Calculated properties

## SnP2Se6 in R3
optB86b-vdW results
exfoliation energy (E_exf): 21.6 meV Å⁻²